Crystal; Space group; Case; Method; Remark; E_f [eV]; lab value
ordered Ga0.2Al0.8Sb; Cm, #8; point defect Sb_Al⁰ (site 2 of 2), 50-atom host supercell, chemical potentials taken from the elemental phases; DFT-LDA; doubtful: it includes the strain energy of another functional's geometry; 1.57; -
MoTiSe2Te2; P3m1, #156; point defect Se_Te⁰ (next to 3 Mo), 24-atom host supercell, chemical potentials taken from the elemental phases; PBE+D3(BJ); -; -0.55; -
AlGaIn2O6; P1, #1; point defect Vac_In⁰ (6-fold site), 30-atom host supercell, chemical potentials taken from the elemental phases; DFT (PBE); doubtful: it includes the strain energy of another functional's geometry; 6.50; -
CuO; P42/mmc; neutral Cu vacancy, 32-atom cell, Cu-rich; DFT (PBE); doubtful: it includes the strain energy of another functional's geometry; 1.50; -
TiMo2PtS8; P3m1; neutral S vacancy (site 6 of 8), 36-atom cell, from the pure elements; PBE+D3(BJ); -; 3.47; -
ordered Mg0.5Zn0.5O; P3m1, #156; point defect Vac_O⁰ (site 1 of 6), 48-atom host supercell, chemical potentials taken from the elemental phases; DFT (r2SCAN); -; 7.31; -
ordered Cd0.5Zn0.5Te; P3m1, #156; point defect H_i⁰, 36-atom host supercell, chemical potentials taken from the elemental phases; DFT (PBEsol); doubtful; 1.85; -
ordered PtS0.4Se1.6; P1, #1; point defect Pt_Se⁰ (site 8 of 8), 30-atom host supercell, chemical potentials taken from the elemental phases; rVV10; -; 0.99; -
InGa2As3; P1; neutral Ga interstitial, 24-atom cell, from the pure elements; DFT-LDA; doubtful: it includes the strain energy of another functional's geometry; 2.00; -
Pd2Hf; I4/mmm, #139; point defect Vac_Hf⁰, biaxially strained by +2.4% in the (001) plane, supercell of 27 atoms, palladium-rich; DFT (PBEsol); doubtful: it includes the strain energy of another functional's geometry; 2.74; -
Cd3Zn2S4Te; I-4m2, #119; point defect Te_Zn⁰, 30-atom host supercell, chemical potentials taken from the elemental phases; DFT (r2SCAN); doubtful: it includes the strain energy of another functional's geometry; 3.57; -
hcp Ag; -; point defect Vac_Ag⁰, 36-atom host supercell, chemical potentials taken from the elemental phases; DFT (PBE); doubtful: it includes the strain energy of another functional's geometry; 0.80; Ag (Fm-3m): vacancy formation energy = 1.1 eV (monovacancy)
ordered Ge0.5Si0.5O2; Cmmm, #65; point defect Vac_O⁰ (next to 2 Ge and 1 Si), 24-atom supercell at -1.5% (001) epitaxial strain ({001} in tetragonal indexing), pure-element chemical potentials; MACE-MPA-0 (machine-learned potential); -; 5.47; -
Ag2BaSe2; I4/mmm, #139; point defect H_i⁰, 25-atom host supercell, chemical potentials taken from the elemental phases; PBE+D3; doubtful: it includes the strain energy of another functional's geometry; 1.20; -
VSi3C4; P3m1, #156; point defect Va_C⁰ (site 2 of 4), 32-atom host supercell, chemical potentials taken from the elemental phases; DFT (PBEsol); doubtful: it includes the strain energy of another functional's geometry; 2.09; -
AlGa2Sc2N5; R-3m, #166; point defect Sc_Al⁰, 40-atom host supercell, chemical potentials taken from the elemental phases; DFT (PBEsol); -; -1.14; -
AlZr2; I4/mcm, #140; point defect C_i⁰, 24-atom cell, Al-rich growth conditions; PET-OMat-S (machine-learned potential); -; -0.31; -
Ge5SiN8; I-4; neutral O interstitial, 28-atom cell, from the pure elements; SevenNet-0 (machine-learned potential); -; 1.31; -
AlGaS3; C2/m, #12; point defect Ga_Al⁰, 30-atom host supercell, chemical potentials taken from the elemental phases; DFT (PBE); -; 1.28; -
Sn3ZrHf2N8; P1, #1; point defect Vac_Sn⁰ (site 3 of 3), 28-atom host supercell, chemical potentials taken from the elemental phases; MACE-MPA-0 (machine-learned potential); -; 5.36; -
Sn2GeSiO8; Cmm2, #35; point defect Vac_O⁰ (site 1 of 4), 24-atom host supercell, chemical potentials taken from the elemental phases; SevenNet-l3i5 (machine-learned potential); -; 4.01; -
cubic Mg2Ge; -; point defect Ge_Mg⁰, 24-atom cell, Ge-rich growth conditions; revTPSS; doubtful: it includes the strain energy of another functional's geometry; 0.69; -
trigonal Te; P3221; neutral Cu interstitial, 27-atom cell, from the pure elements; r²SCAN+D3(BJ); doubtful: it includes the strain energy of another functional's geometry; 1.08; -
TaNb5C2N4; P1; neutral N vacancy (site 3 of 4), 24-atom cell, from the pure elements; MACE-MPA-0 (machine-learned potential); -; 1.92; -
TiZrSe2Te2; -; point defect Se_Te⁰ (next to 1 Ti and 2 Zr) in a sheet, 36-atom host supercell, chemical potentials taken from the elemental phases; DFT (PBE); -; -0.64; -
Ti3Sr2BaO9; P-3m1, #164; point defect Vac_O⁰ (site 2 of 2), 30-atom host supercell, chemical potentials taken from the elemental phases; DFT (PBEsol); -; 5.24; -
PbCaB4C4; I422, #97; point defect Ca_Pb⁰, 40-atom host supercell, chemical potentials taken from the elemental phases; PET-MAD-S 1.6 (machine-learned potential); -; -3.99; -
Pt2Si; Fmmm, #69; point defect Vac_Si⁰, biaxially strained by +1.2% in the (110) plane, supercell of 24 atoms, platinum-rich; DFT (PBEsol); -; 0.98; -
ordered Ta0.4Nb0.6N; P-6m2, #187; point defect Vac_Nb⁰ (site 2 of 2), 40-atom host supercell, chemical potentials taken from the elemental phases; vdW-DF2; doubtful: it includes the strain energy of another functional's geometry; 2.26; -
InZnScO4; R3m, #160; point defect In_Sc⁰, +3% biaxial (0001) strain, 28-atom supercell, elemental reference states; DFT (PBEsol); -; 4.79; -
spinel Sn3N4; Fd-3m, #227; point defect Vac_Sn⁰ (6-fold site), 28-atom cell, Sn-rich growth conditions; MACE-MPA-0 (machine-learned potential); -; 6.38; -
Sc4YN5; Immm, #71; point defect Vac_N⁰ (site 1 of 3), 30-atom host supercell, chemical potentials taken from the elemental phases; DFT (PBE); -; 3.19; -